{"formula": "SiGe (87.5% Ge)/germanium heterojunction on Si₀.₂₅Ge₀.₇₅(001)", "xc": "HSE06 + SOC", "electron barrier from the first layer into the second [eV]": -0.0245, "hole barrier from the first layer into the second [eV]": -0.128, "calculated first layer's gap [eV]": 0.856, "calculated second layer's gap [eV]": 0.704}
{"formula": "TiPtGe (110) (F-43m) covered by zinc telluride (110) (F-43m)", "xc": "r2SCAN+rVV10 with HSE06 band edges", "valence offset (film less substrate) [eV]": -0.868, "conduction offset (film less substrate) [eV]": -0.338}
{"formula": "lanthanum oxide (01-11) (P-3m1) covered by neodymium oxide (01-11) (P-3m1)", "xc": "r2SCAN+rVV10 with HSE06 band edges", "remark": "4f levels left out", "valence offset (film less substrate) [eV]": -0.0362, "conduction offset (film less substrate) [eV]": -0.0377}
{"formula": "Fm-3m GeTe(100) on Pnma SrCaSi(001), fit 2", "xc": "r2SCAN+rVV10", "work of separation [J/m²]": 1.22, "shortest distance across [Å]": 2.44, "interface dipole [eV]": 1.63}
{"formula": "phosphorene/molybdenum ditelluride bilayer", "xc": "r2SCAN+rVV10 with HSE06 band edges", "remark": "this method failed a lab check: barrier for holes", "hole barrier from the lower sheet into the upper [eV]": 0.236}
{"formula": "In4SbAs3", "sg": "P-43m", "xc": "r2SCAN+rVV10", "shear modulus [GPa]": 26, "Young's modulus [GPa]": 68}
{"formula": "NaTlO₂ (10-11) (R-3m) with a tantalum monoboride (010) (Cmcm) overlayer", "xc": "r2SCAN+rVV10", "shortest distance across [Å]": 1.82, "interface dipole [eV]": 0.699}
{"formula": "platinum (111) (Fm-3m)/calcium tungstate (101) (I4₁/a) interface", "xc": "r2SCAN+rVV10 with HSE06 band edges", "remark": "this method failed a lab check: a barrier's change between two metals on one substrate", "electron barrier [eV]": 2.63, "hole barrier [eV]": 2.95}
{"formula": "silicon (100) (Fd-3m) with a strontium pyrotantalate (010) (Cmcm) overlayer", "xc": "r2SCAN+rVV10", "shortest distance across [Å]": 1.77}
{"formula": "Ru₂LaGe₂", "sg": "I4/mmm, No. 139", "xc": "DFT (r2SCAN)", "magnetic moment [μB/atom]": 0.0}
{"formula": "Fm-3m Yb(100) on Fm-3m ScS(100)", "xc": "r2SCAN+rVV10", "work of separation [J/m²]": 1.55, "shortest distance across [Å]": 2.72, "contact potential [eV]": -0.0649}
{"formula": "Fm-3m Li2Se(110) on P-4m2 AlInP2(100) [zincblende (110)]", "xc": "r2SCAN+rVV10", "work of separation [J/m²]": 1.41, "shortest distance across [Å]": 2.42, "interface dipole [eV]": -1.32}